Computed values

Within r2SCAN, Bi in place of Si at the interface of C54-TiSi2(111) on Si(001) (1.12×10¹⁴ per cm²) (remark: an idealized interface; this method failed its lab check) is found to have a relative energy E_rel on an interior Si lattice site (main interface site taken as zero) of 1.05 eV, a ΔE (substituting for Si in Si atomic layer 7, with respect to the main interfacial site) of 0.96 eV, a substitutional impurity energy in the third atomic plane of silicon, referenced to the principal interface site of 0.21 eV, a substitutional impurity energy in the second atomic plane of silicon, referenced to the principal interface site of 0.12 eV, an energy difference ΔE for Si-site substitution in the first Si atomic layer, measured from the main interface site of 0.00 eV and a substitutional impurity energy on the Si site in bulk C54-TiSi2, relative to the main interface site of 1.79 eV.